- hydroxylated β-Ga2O3(010), with 5.8 terminal OH and 5.8 bridging OH per nm², reaction O-H* + In(NMe2)3 → O-In(NMe2)2* + HNMe2 (first ligand exchange), 1.37 nm² cell: ωB97M-V//r2SCAN+rVV10 (remark: r2SCAN+rVV10 missed its lab check on barriers; a barrierless path may exist; a more strongly bound state lies off this path; the path ends above the lowest product, and the step's own rise may be far lower) ΔE‡_overall, largest rise from any state to a subsequent one, desorption step included 0.44 eV
- HfZrO4 (#7), Mg-Ti pair (Mg_Hf–Ti_Hf), polar orthorhombic phase, Hf and Zr in alternate (001) planes, charge -2: r2SCAN mean QTAIM charge q(O) of 2 atoms 3.0 Å from the centre of the defect -1.36 e, Bader effective charge of an individual O atom at a distance of 3.2 Å from the defect center -1.29 e, Bader effective charge of an individual Zr atom at a distance of 3.3 Å from the defect center 2.65 e, Bader effective charge of an individual O atom at a distance of 3.7 Å from the defect center -1.32 e, Bader effective charge of an individual O atom at a distance of 3.8 Å from the defect center -1.36 e, mean QTAIM charge q(O) of 2 atoms 3.9 Å from the centre of the defect -1.32 e
- RuAl (#221), randomly distributed substitutional V on Al sites, 2.8 per 100 lattice sites, or 6% of the Al sites: r2SCAN on PBEsol geometries N(E_F) 0.73 states/(eV atom)
- alpha-cristobalite SiO2 (101) surface carrying 4.9 × 10¹⁴ single silanols/cm², band of the O-H stretch of OH bonded to Si (one mode per cell) at the reacting site after the step Hf-O-H* + TiCl4 → Hf-O-TiCl3* + HCl (earlier: HfCl4 binds at O-H and loses Cl as HCl, then H2O replaces the grafted group's Cl with OH, releasing HCl (three times)), 1.6 nm² cell: rev-vdW-DF2 (remark: such values missed their lab check in r2SCAN+rVV10; the product may have lower forms) band position (harmonic approximation) 3671 cm-1
- Al3Zr (#139), free-standing [100] nanowire (d = 0.81 nm), D023 structure, 12 atoms per repeat, as Al9Zr3: r2SCAN (remark: not checked against measurements; magnetic here, unlike the bulk, perhaps spuriously) energy per atom relative to the bulk crystal at 0 K 1.068 eV per atom, energy relative to bulk, normalised to the nominal surface area (T = 0 K) 2.02 J m⁻²
- pristine AlN(10-10), surface Al atom (bonded to 3 N, and to Cl of the adsorbate; level with the adsorbate-free surface's top heavy atom; Al-N 1.79 to 1.90 Å, Al-adsorbate Cl 2.26 Å; one of 2 alike) beside the adsorbed product of the step TiCl4 → TiCl3* + Cl*, coverage 1.08 per nm²: r2SCAN ΔSCF on r2SCAN+rVV10 geometries (remark: its lab check passed, but had no case like this; the product may have lower forms) aluminum 2p3/2 core-electron binding energy shift (ΔCEBE) from the same level in the substrate 0.37 eV, Al 2p3/2 XPS shift due to initial-state effects, measured from the substrate's own peak 0.27 eV, final-state term of ΔE_B(Al 2p3/2) relative to the substrate peak 0.10 eV
- gaseous Mg(EtCp)(OH), name: (ethylcyclopentadienyl)(hydroxo)magnesium: binary-encounter-Bethe (BEB) theory on G0W0 levels//ωB97X-D3(BJ) (remark: not checked against measurements) total electron-impact ionization cross section at 70 eV 22.3 Å², total electron-impact ionization cross section at 100 eV 21.6 Å², total electron-impact ionization cross section at 200 eV 17.0 Å², total electron-impact ionization cross section at 500 eV 9.92 Å², total electron-impact ionization cross section at 1000 eV 6.00 Å²
- gaseous MnO, name: manganese monoxide: binary-encounter-Bethe (BEB) theory on G0W0 levels//ωB97X-D3(BJ) (remark: not checked against measurements) Maxwellian electron-impact ionization rate coefficient at T_e = 2 eV 3.1e-16 m³/s, Maxwellian electron-impact ionization rate coefficient at T_e = 3 eV 2e-15 m³/s, Maxwellian electron-impact ionization rate coefficient at T_e = 5 eV 1.1e-14 m³/s, Maxwellian electron-impact ionization rate coefficient at T_e = 10 eV 4.7e-14 m³/s
- BaTiO3 (perovskite, 8 f.u. cell, 1 Nd in place of Ba, 1 Al in place of Ti), one quasi-random cell, stress-free, space group R3m, pseudocubic axes a ≤ b ≤ c: LDA (remark: the same calculation in r2SCAN+rVV10 missed its lab check; the cell is polar, so this may be a frozen ferroelectric's response) soft TO mode frequency for E ∥ a 65 cm-1, soft phonon frequency for polarization along b 65 cm-1, ω_soft (E ∥ c) 65 cm-1, relative weight of the soft mode in the phonon part of the permittivity (E ∥ a) 0.34, soft-mode fraction of the ionic dielectric constant along b 0.34, soft-mode fraction of the ionic dielectric constant along c 0.34
- clean MgO(100), ordered monolayer of the carboxylic acid C11H5F17O2 (R-COOH → RCOO* + H*, R = 1H,1H,2H,2H-perfluorodecyl, H* on a surface anion), 3.25 molecules per nm², 2 per cell: rev-vdW-DF2 (remark: this kind of calculation missed its lab check; such changes were mostly too negative) work function change upon coating (vacuum level shift, no band bending) 2.40 eV
- O interstitial near the amorphous HfO2/amorphous InGaZnO4 interface, 0.0 Å into the amorphous HfO2 from interface 1, bonded to 2 O at charge +2, bonded to 1 Ga + 1 Hf + 1 Zn at charge -2, Fermi level at the VBM of amorphous InGaZnO4, against O2 molecules: r2SCAN (remark: one site in one model; includes a wider rearrangement of the stack; the defect moves or rebonds away from this site; not checked against measurements) formation energy (q = 0) 0.37 eV, formation energy (q = -1) 2.33 eV
- 4H-SiC (P63mc), B on Si's site next to vanadium (V, which isn't a vacancy) on Si's site, 4H polytype, charge -1, spin 1/2, on the hexagonal site of Si and the quasi-cubic site of Si, about C1 symmetry, nucleus: Si with 4 C at 1.88 to 1.90 Å, 3.01 Å from the atom with the most spin: DD-PBE0 on HSE06 geometries (remark: the isotropic part lacks core polarization) isotropic HFCC of ²⁹Si -24.2 MHz, anisotropic part b of the silicon-29 hyperfine interaction (where A∥ = a + 2b) -1.15 MHz
- polar Pca2₁ phase of Hf0.5Zr0.5O2 with 3.12 cat.% Be and compensating vacancies on 1.56% of O sites, (001) film at +2% biaxial strain, one quasi-random Zr16Hf15BeO63 cell, lowest unconstrained path found for polarization reversal in 32 formula units: r2SCAN (remark: not checked against measurements; the path passes a structure below both polar states) energy barrier to polarisation reversal, ΔE_b 9.4 meV per formula unit
- the reaction CH2C(CH2)NCCH2* → CH2CNCCH2* + CH2* on Co/Si-terminated CoSi2(110): harmonic transition-state theory on RPBE//rev-vdW-DF2 log10 k_f(200 °C) in s⁻¹ -1.0, log10 k_f(300 °C) in s⁻¹ 1.5, log10 k_f(400 °C) in s⁻¹ 3.3, log10 of the reverse reaction rate per site in s⁻¹ at unit coverages and 300 °C -0.3
- wurtzite GaN alloyed with Sr and Si at 25% and 25% of the cation sites, respectively, stress-free, one quasi-random Ga24Sr12Si12N48 cell, single domain: LDA (remark: the same calculation in r2SCAN+rVV10 missed its lab check; functionals disagree widely) 33 component of the piezoelectric strain tensor d 3.9 pm/V, d33,f (clamped film, along c) 2.52 pm/V
- adsorbate-free Re(0001), reaction NH3 → NH2* + H* (dissociative adsorption), 1.05 nm² cell: r2SCAN+rVV10 transition-state interatomic distance of the H–N bond broken in the reaction 1.41 angstrom, lower limit of the transition-state imaginary frequency 1313 cm-1